H<sub>3</sub>O⁺-promoted hydrolysis of the Si–F bond of Si(OH)<sub>2</sub>F-F in aqueous acid (explicit solvation by 3 further H2O, 1 mol dm⁻³ etchant, by an associative mechanism) was studied in DLPNO-CCSD(T)/CBS//B3LYP-D4 plus ωB97M-V/SMD solvation (remark: this method missed its lab check; the change with temperature is unreliable; probably too high, as the hydronium must stay beside the bond), where its log10 k (Eyring, per bond, k in s⁻¹, 80 °C, 1 M etchant) equals -4.1 and its log10 k (Eyring, per bond, k in s⁻¹, 160 °C, 1 M etchant) equals -3.1.
Within ωB97M-V/C-PCM//B3LYP-D4, Si–N bond cleavage in the silicon nitride cluster model Si(OH)<sub>3</sub>-NHSiH<sub>3</sub> by HF with HCl in aqueous solution (associative reaction path, 1 M etchant as a preformed complex, 3 added explicit waters) (remark: this method missed its lab check; the change with temperature is unreliable; ωB97M-V's Si-N barriers are far below those from measured etch rates) is found to have a log10(k<sub>Eyring</sub>/s⁻¹) per bond at 80 °C with 1 mol/L pre-associated etchant of 8.8.
the breaking of the Ga-P bond in a cluster model of GaP, Ga(OH)<sub>2</sub>(H<sub>2</sub>O)-PH<sub>2</sub>, on reaction with HBr in the aqueous phase (3 additional explicit water molecules, 1 M preassociated etchant, incoming ligand binds to the metal first) was studied in r2SCAN-D4/SMD//B3LYP-D4 (remark: this method missed its lab check; the change with temperature is unreliable; the metal has fewer neighbors than in many solids, so may react far more easily than its film; the metal may hold too few waters; ωB97M-V's barriers on metals are below measured ones), where its log10(k<sub>Eyring</sub>/s⁻¹) per bond at 80 °C with 1 mol/L pre-associated etchant equals 4.5.
Si–Si scission by H2O(l) at Si(OH)<sub>2</sub>-Si in a Si(100) cluster model (edge site, H-terminated Si10 cage) (microsolvated by 3 additional waters, in pure water, direct adduct-free channel) was studied in ωB97M-V/C-PCM//B3LYP-D4 (remark: this method missed its lab check; the change with temperature is unreliable), where its log10 of the Eyring rate constant per bond (s⁻¹) in pure water at 80 °C equals 0.3 and its log10 of the Eyring rate constant per bond (s⁻¹) in pure water at 160 °C equals 1.0.
Within PBE0-D3(BJ)/SMD//B3LYP-D4, the aqueous cleavage of the Si-O bond of Si(C3H7)(OH)2-OSiH3 (a cluster model of a low-k film or a silane's monolayer) by HF2⁻ (explicit solvation by 3 further H2O, 1 mol dm⁻³ etchant, by an associative mechanism) (remark: this method missed its lab check; the change with temperature is unreliable; a lower path may exist) is found to have a log10 k (Eyring, per bond, k in s⁻¹, 80 °C, 1 M etchant) of 1.1.
Within LC-ωPBE-D3(BJ)/SMD//B3LYP-D4, the aqueous cleavage of the Si-Si bond of SiHF2-SiH3 (a cluster model of silicon) by HF2⁻ (3 further explicit waters, etchant at 1 mol/L, associative path) (remark: this method missed its lab check; the change with temperature is unreliable) is found to have a log10 k (Eyring, per bond, k in s⁻¹, 80 °C, 1 M etchant) of -0.6.
ClO⁻-mediated Si–H bond oxidation of the Si model cluster Si(SiH<sub>3</sub>)<sub>3</sub>–H in water (3 additional explicit water molecules, 1 M etchant, stepwise oxidation) was studied in r2SCAN-D4/SMD//B3LYP-D4 (remark: this method missed its lab check; the change with temperature is unreliable), where its log10 k (Eyring, per bond, k in s⁻¹, 80 °C, 1 M etchant) equals 2.5.
Within PBE0-D3(BJ)/SMD//B3LYP-D4, the cleavage of the B–O bond in the [BF<sub>3</sub>-OH]⁻ anion by aqueous HF (with 3 extra water molecules treated explicitly, 1 mol L⁻¹ etchant, direct pathway involving no adduct) (remark: this method missed its lab check; the change with temperature is unreliable) is found to have a log10 k (Eyring, per bond, k in s⁻¹, 80 °C, 1 M etchant) of -5.3.
the aqueous cleavage of the Si-H bond of Si(OH)2F-H by F⁻ (3 further explicit waters, etchant at 1 mol/L, associative path) was studied in LC-ωPBE-D3(BJ)/SMD//B3LYP-D4 (remark: this method missed its lab check; the change with temperature is unreliable), where its log10 k (Eyring, per bond, k in s⁻¹, 80 °C, 1 M etchant) equals -1.3.
the aqueous cleavage of the Si-O bond of SiH2(OSiH3)-OSiH3 (a cluster model of hydrogen silsesquioxane) by HF (3 further explicit waters, etchant at 1 mol/L, associative path) was studied in LC-ωPBE-D3(BJ)/SMD//B3LYP-D4 (remark: this method missed its lab check; the change with temperature is unreliable), where its log10 k (Eyring, per bond, k in s⁻¹, 80 °C, 1 M etchant) equals 3.8.
the aqueous cleavage of the Si-O bond of Si(OH)3-OH by acid hydrolysis with H3O⁺ (3 further explicit waters, etchant at 1 mol/L, associative path) was studied in ωB97M-V/C-PCM//B3LYP-D4 (remark: this method missed its lab check; the change with temperature is unreliable; probably too high, as the hydronium must stay beside the bond), where its log10 k (Eyring, per bond, k in s⁻¹, 80 °C, 1 M etchant) equals 1.7 and its log10 k (Eyring, per bond, k in s⁻¹, 160 °C, 1 M etchant) equals 2.0.
the Si-N cleavage reaction in silicon nitride wet etching by aqueous HF<sub>2</sub>⁻ (model cluster Si(OH)<sub>3</sub>-NH<sub>2</sub>) (explicit solvation by 3 further H2O, 1 mol dm⁻³ etchant, by an associative mechanism) was studied in DLPNO-CCSD(T)/CBS//B3LYP-D4 plus ωB97M-V/SMD solvation (remark: this method missed its lab check; the change with temperature is unreliable; ωB97M-V's Si-N barriers are far below those from measured etch rates), where its log10 k (Eyring, per bond, k in s⁻¹, 80 °C, 1 M etchant) equals 5.4.
Within r2SCAN-D4/SMD//B3LYP-D4, the aqueous cleavage of the Si-H bond of Si(GeH3)2F-H (a cluster model of SiGe) by HF2⁻ (3 further explicit waters, etchant at 1 mol/L, associative path) (remark: this method missed its lab check; the change with temperature is unreliable; B3LYP-D4 and ωB97M-V disagree, so the saddle may be misplaced) is found to have a log10 k (Eyring, per bond, k in s⁻¹, 80 °C, 1 M etchant) of 4.9.
Within LC-ωPBE-D3(BJ)/SMD//B3LYP-D4, the Ge wet-etch step modeled by Ge-Ge cleavage of the Ge(GeH<sub>3</sub>)(OH)<sub>2</sub>-GeH<sub>3</sub> cluster with H<sub>3</sub>PO<sub>4</sub> in water (explicit solvation by 3 further H2O, 1 mol dm⁻³ etchant, by an associative mechanism) (remark: this method missed its lab check; the change with temperature is unreliable; ωB97M-V's barriers for Ge and SiGe are far above those from measured etch rates) is found to have a log10 k (Eyring, per bond, k in s⁻¹, 80 °C, 1 M etchant) of -12.2 and a log10 k (Eyring, per bond, k in s⁻¹, 160 °C, 1 M etchant) of -9.7.
the H<sub>3</sub>O⁺-assisted aqueous reaction of HF with the low-k SiOCH model cluster Si(CH<sub>3</sub>)(OH)<sub>2</sub>-OSiH<sub>3</sub> that breaks the Si–O bond (associative reaction path, 1 M etchant as a preformed complex, 3 added explicit waters) was studied in ωB97M-V/C-PCM//B3LYP-D4 (remark: this method missed its lab check; the change with temperature is unreliable), where its log10(k<sub>Eyring</sub>/s⁻¹) per bond at 80 °C with 1 mol/L pre-associated etchant equals 2.3.
SiGe etching by aqueous OH⁻ plus N(CH<sub>3</sub>)<sub>4</sub>⁺ (cluster SiH<sub>2</sub>(GeH<sub>3</sub>)-GeH<sub>3</sub>, Si-Ge bond broken) (associative reaction path, 1 M etchant as a preformed complex, 3 added explicit waters) was studied in LC-ωPBE-D3(BJ)/SMD//B3LYP-D4 (remark: this method missed its lab check; the change with temperature is unreliable; a structure keeps a stray imaginary mode; the vibrations don't confirm a saddle; ωB97M-V's barriers for Ge and SiGe are far above those from measured etch rates), where its log10(k<sub>Eyring</sub>/s⁻¹) per bond at 80 °C with 1 mol/L pre-associated etchant equals 3.6.